Calculated properties

Calculations on a neutral Al vacancy (site 1 of 6) in Al3PAsSb (P1, #1) (48-atom cell, from the pure elements) with PET-OMat-S (machine-learned potential) yield an energy of formation of 3.48 eV.